Simulation summary

crystal & space group & method & excess enthalpy over a mechanical mixture of R3m Ge3Si and R3m Sn3Si [meV atom⁻¹] \\
\hline
Sn2GeSi & Cm, no. 8 & SevenNet-l3i5 (machine-learned potential) & -7.071 \\